First-principles data

| crystal | space group | system | method | result |
|---|---|---|---|---|
| rubidium chromium selenide RbCrSe2 | R3m, no. 160 | - | r2SCAN+rVV10 | net moment 0.8 μB per atom |
| K4SiGeP4 | I222, no. 23 | +1% uniaxial strain along [001] | HSE06 | computed band gap 1.9 eV |
| In5PAs4 | I-4m2, no. 119 | +2.4% biaxial strain in the (001) plane, other dimensions held | LDA | energy relative to the unstrained cell 12.50 meV/atom; mean in-plane stress, positive in tension 2.914 GPa |
| zirconium nickel silicide ZrNi2Si2 | I4/mmm, no. 139 | -2.25% biaxial strain in the (110) plane, other dimensions held | optB86b-vdW | density of states within about 0.2 eV of the Fermi level 0.552 states/eV per atom; energy relative to the unstrained cell 19.60 meV/atom; mean in-plane stress, positive in tension -10.67 GPa |